At the PET-OMat-S (machine-learned potential) level, WAs₂ [P6₄22, No. 181] (fixed TaAs₂ cell) shows a wavenumber of the lowest-lying optical phonon at the Brillouin zone centre (negative if imaginary) of -28.43 cm⁻¹.